First-principles data

WC predicts that BeZrIrAl [F4̄3m, No. 216] has a bulk modulus of 174 GPa.

DFT-PBEsol gives Au₂Ge₃ [P6₃/mmc, No. 194] a bulk modulus of 101 GPa.

MACE-MPA-0 (machine-learned potential) predicts that CaTiAs₂O₈ [C2/m, No. 12] has a bulk modulus of 63 GPa.

DFT-r2SCAN predicts that Sr₂RhCoN [P4/mmm, No. 123] has a bulk modulus of 68 GPa.

DFT-r2SCAN predicts that Zr₄FeIr₃ [I4/mmm, No. 139] has a bulk modulus of 181 GPa.

PET-OMat-S (machine-learned potential) predicts that Cu3AgPb2S4Se2 [P1] has a bulk modulus of 54 GPa.

DFT-r2SCAN predicts that Ti₃MoAl₂ [Cmmm, No. 65] has a bulk modulus of 141 GPa.

PET-OMat-S (machine-learned potential) gives Pt₃Ni₄ [C2/m, No. 12] a bulk modulus of 210 GPa.

MACE-MPA-0 (machine-learned potential) predicts that HfInS₂ [R3̄m, No. 166] has a bulk modulus of 21 GPa.

DFT-r2SCAN gives ScZr4TiSi4 [P4/m] a bulk modulus of 133 GPa.

PET-OMat-S (machine-learned potential) gives Co6Pt2SiGe3 [P3m1] a bulk modulus of 156 GPa.

PET-MAD-S 1.6 (machine-learned potential) predicts that TaNb₃As₂N₂ [Cm, No. 8] has a bulk modulus of 209 GPa.